DFT results

When a 2D slab of HfSSe is calculated with DFT (r2SCAN) (remark: doubtful), the IP is 6.15 eV. We ran RPBE on a 2D slab of NiTiO2Br2 (remark: doubtful) and found that its IP is 5.90 eV. We ran DFT (PBEsol) on a 2D slab of Ga4SeS3 (uniaxially strained in-plane by +1.6%, normal to a shortest lattice vector) (remark: doubtful) and found that its IP is 6.12 eV. When a 2D slab of SnO is calculated with DFT (PBEsol) (remark: doubtful: it relaxed to a cell whose proportions differ from the given one's by over 8%), the IP is 5.46 eV. We ran HSE06@PBE on a 2D slab of InTe (with the lattice vectors of InSe) and found that its IP is 5.33 eV. When a 2D slab of GaSe is calculated with PBEsol+D3, the IP is 5.88 eV. When a 2D slab of InSbSeTe2 is calculated with HSEsol (remark: doubtful), the IP is 5.91 eV. When a 2D slab of HfSe2 (biaxial strain ε∥ = +1%) is calculated with DFT (PBEsol), the IP is 6.36 eV.